DFT results

Sr-Ge co-doped wurtzite GaN with 12.5% Sr and 12.5% Ge on the cation sites, zero stress, one Ga₃₆Sr₆Ge₆N₄₈ special quasirandom structure (SQS) by r2SCAN+rVV10 => average Bader charge of N -1.67 e